Calculated properties

crystal & symmetry & functional & density of states within about 0.2 eV of the Fermi level [states/eV per atom] & mean Fermi velocity [10⁵ m/s] \\
\hline
trigonal TaO₂ & P3̄m1, no. 164 & r²SCAN+D3(BJ) & 0.704 & 3.099 \\